r2SCAN predicts that Ba3MoO6 (P21/c) has a strongest infrared line wavenumber of 318 1/cm, an infrared intensity IIR of the strongest IR-active phonon of 1516 km/mol, a sum of IR intensities of 12685 km/mol and a maximum polar LO phonon wavenumber of 668 1/cm.

r2SCAN gives Er2O2S (P-3m1) a strongest infrared line wavenumber of 387 1/cm, an infrared intensity IIR of the strongest IR-active phonon of 1691 km/mol, a sum of IR intensities of 3480 km/mol and a maximum polar LO phonon wavenumber of 567 1/cm.

r2SCAN+rVV10 and r2SCAN gives tin monoselenide (P21/m) a strongest infrared line wavenumber of 78 1/cm, an infrared intensity IIR of the strongest IR-active phonon of 452 km/mol, a sum of IR intensities of 1024 km/mol and a maximum polar LO phonon wavenumber of 184 1/cm.

r2SCAN predicts that MgZnSi2As4 (I-4) has a strongest infrared line wavenumber of 392 1/cm, an infrared intensity IIR of the strongest IR-active phonon of 802 km/mol, a sum of IR intensities of 2050 km/mol and a maximum polar LO phonon wavenumber of 408 1/cm.

r2SCAN gives PZT 50/50 (P4mm) a strongest infrared line wavenumber of 220 1/cm, an infrared intensity IIR of the strongest IR-active phonon of 4677 km/mol, a sum of IR intensities of 14202 km/mol and a maximum polar LO phonon wavenumber of 808 1/cm.

r2SCAN predicts that strontium lutetium oxide (Cmcm) has a strongest infrared line wavenumber of 246 1/cm, an infrared intensity IIR of the strongest IR-active phonon of 1760 km/mol, a sum of IR intensities of 5294 km/mol and a maximum polar LO phonon wavenumber of 626 1/cm.

r2SCAN gives MgAl6O10 (Cm) a strongest infrared line wavenumber of 510 1/cm, an infrared intensity IIR of the strongest IR-active phonon of 979 km/mol, a sum of IR intensities of 12662 km/mol and a maximum polar LO phonon wavenumber of 925 1/cm.

r2SCAN gives Na2ThF6 (P321) a strongest infrared line wavenumber of 272 1/cm, an infrared intensity IIR of the strongest IR-active phonon of 636 km/mol, a sum of IR intensities of 2201 km/mol and a maximum polar LO phonon wavenumber of 475 1/cm.

r2SCAN+rVV10 and r2SCAN predicts that TaI2Cl2 (Immm) has a strongest infrared line wavenumber of 343 1/cm, an infrared intensity IIR of the strongest IR-active phonon of 374 km/mol, a sum of IR intensities of 577 km/mol and a maximum polar LO phonon wavenumber of 382 1/cm.

r2SCAN predicts that Zn3InGaO6 (R3m) has a strongest infrared line wavenumber of 350 1/cm, an infrared intensity IIR of the strongest IR-active phonon of 1647 km/mol, a sum of IR intensities of 6121 km/mol and a maximum polar LO phonon wavenumber of 639 1/cm.

r2SCAN gives YBi(PO4)2 (I-4m2) a strongest infrared line wavenumber of 961 1/cm, an infrared intensity IIR of the strongest IR-active phonon of 4093 km/mol, a sum of IR intensities of 11517 km/mol and a maximum polar LO phonon wavenumber of 1167 1/cm.

r2SCAN predicts that YScV2O8 (I-4m2) has a strongest infrared line wavenumber of 784 1/cm, an infrared intensity IIR of the strongest IR-active phonon of 5675 km/mol, a sum of IR intensities of 13185 km/mol and a maximum polar LO phonon wavenumber of 976 1/cm.